DFT results

SbMe3 adsorbed on α-cristobalite SiO2(101) with 4.9 single silanols per nm², adsorbed without dissociation, 0.61/nm²; HSE06-D3//r2SCAN+rVV10 (remark: the same calculation in r2SCAN+rVV10 missed its lab check); energy of adsorption, negative when adsorption is favorable: -0.62 eV